When a (001) slab of GaHg2CsSe4 in I222 (slab thickness = 4.6 Å) is calculated with HISS, the electron affinity is 2.84 eV. When Al2PdZr2 in P4/mbm is calculated with HSE12, the computed band gap is 0.00 eV. When TiCu3 in P63/mmc is calculated with PET-OMAD-S (machine-learned potential), the volume is 12.6 Å³/atom. When a neutral N self-interstitial in Zr7C3N4 in C2/m (42-atom simulation cell, with respect to the elemental phases) is calculated with r2SCAN+SOC, the formation energy is 2.38 eV. We ran DFT (PBEsol) on Al4Cu3AgLa2 in P-4m2 and found that its density of states within about 0.4 eV of the Fermi level is 0.649 states/eV per atom. When Ti replacing Hf in NiNbHfGe2 in C2/m (1/6 substitution) is calculated with SOGGA, the density of states within about 0.4 eV of the Fermi level is 0.521 states/eV per atom. We ran rev-vdW-DF2 on a neutral Al monovacancy (11-fold site) in Al4Ir3 in R-3m (supercell of 28 atoms) and found that its density of states within about 0.4 eV of the Fermi level is 0.411 states/eV per atom. We ran r2SCAN meta-GGA on Al replacing Ge in A15 Mo3Ge (doped with 12.5% aluminum) and found that its lattice constant a is 4.941 Å, its mean distance from the doped site to its 12 nearest neighbours is 2.763 Å and its change in volume per atom is 0.036 %. We ran vdW-DF3-opt2 on the (010) surface of ZrPdSn in Pnma (4.5 Å film) (remark: doubtful: it includes the strain energy of another functional's geometry) and found that its surface energy is 1.36 J/m2. When a (100) slab of MnScGe in P4/nmm (slab thickness = 9.5 Å) is calculated with r2SCAN meta-GGA, the net magnetic moment is 1.01 μB/atom. When TlLiKSb in R3m is calculated with PET-OMAD-S (machine-learned potential), the bulk modulus is 19 GPa. When Hg substituting for Al (site 3 of 4) in GaAl2N2As in P3m1 (1 in 16) is calculated with rMS-RPBEl (remark: doubtful: it includes the strain energy of another functional's geometry), the substitution energy is 3.32 eV. We ran DFT (PBEsol) on Co substituting for Rh (site 2 of 2) in Ru3Rh in P-6m2 (11.1% Co) (remark: doubtful) and found that its net spin moment of the cell is 0.674 μB. We ran HSE06 hybrid DFT on ZnRuZr2 in P4/mmm and found that its computed band gap is 0.00 eV. When Ru3Sr2BaO9 in R3m is calculated with MS1, the density of states within about 0.4 eV of the Fermi level is 0.579 states/eV per atom. When a (11-20) slab of B5PAs3Sb in R3m (slab thickness = 5.1 Å) is calculated with r2SCAN meta-GGA, the mean distance to the nearest neighbour is 2.023 Å, the distance between the film's outermost nuclei is 4.241 Å and the shortest distance between two atoms is 1.899 Å. We ran HSE06 hybrid DFT on Cu2MoTi3 in P4/mmm (remark: doubtful: it includes the strain energy of another functional's geometry) and found that its formation energy is -0.02 eV/atom. We ran DFT-LDA on SiBiTe3 in R-3 and found that its mean electron effective mass is 0.11 m_e. We ran PET-OMat-S (machine-learned potential) on Sc2ZrNiCu2Al2Ga in Amm2 (remark: doubtful: it relaxed to a cell whose proportions differ from the given one's by over 8%) and found that its volume is 16.4 Å³/atom. When a (110) slab of Al2CoFe in Fm-3m (slab thickness = 6.0 Å) is calculated with DFT (PBEsol), the mean distance to the nearest neighbour is 2.430 Å, the distance between the film's outermost nuclei is 4.191 Å and the shortest distance between two atoms is 2.383 Å. When W2Ta3C5 in Immm is calculated with rev-vdW-DF2, the density of states within about 0.2 eV of the Fermi level is 0.368 states/eV per atom. When Re substituting for Pd in Pd in Fm-3m (12.5% Re) is calculated with r2SCAN meta-GGA (remark: doubtful), the net spin moment of the cell is 1.781 μB. When Zn6Ni5Ir in Cmmm is calculated with HSE12s, the computed band gap is 0.00 eV. We ran DFT (PBEsol) on Re substituting for Fe in K2FeC4O4 in Fddd (1 in 4) and found that its substitution energy is 2.03 eV. When V4Cu3Ni in Fmm2 is calculated with SevenNet-l3i5 (machine-learned potential), the volume is 12.2 Å³/atom. When a (10-10) slab of Sc2YS3 in P-3m1 (slab thickness = 9.6 Å) is calculated with HSE06 hybrid DFT, the density of states within about 0.2 eV of the Fermi level is 0.400 states/eV per atom. When Cl replacing Se (next to 3 Cd and 1 Hg) in HgCd3Se2Te2 in Pm (1/8 substitution) is calculated with PBEsol+D3(BJ) (remark: doubtful: it includes the strain energy of another functional's geometry), the substitution energy is 0.13 eV. We ran DFT (PBEsol) on a neutral Zn monovacancy (site 3 of 4) in Zn8LaCa3 in P3 (supercell of 36 atoms) and found that its density of states within about 0.4 eV of the Fermi level is 0.514 states/eV per atom. When Sb replacing Sn in SnPb3S4 in Pm (1/4 substitution) is calculated with r2SCAN+rVV10 (remark: doubtful: this method may have relaxed the cell to another structure than the given one), the computed widest gap near the Fermi level is 0.380 eV. We ran HSE06 hybrid DFT on a (100) slab of NiRhLaP2 in P4/nmm (slab thickness = 10.2 Å) and found that its computed band gap is 0.00 eV. We ran r2SCAN meta-GGA on Mn replacing Ir (site 1 of 2) in IrTa in Pmma (1/12 substitution) and found that its density of states within about 0.4 eV of the Fermi level is 0.768 states/eV per atom. When InAgPdRh in F-43m is calculated with r2SCAN meta-GGA, the lattice constant a is 6.386 Å.